Computed values

Sn3Sr4O10 (#139) was studied in DFT (PBEsol), where its mean electron mass equals 0.30 m_e. ZrTeSe4 (#12) (-1.5% (100) biaxial strain) was studied in rev-vdW-DF2 (remark: doubtful), where its mean electron mass equals 0.14 m_e.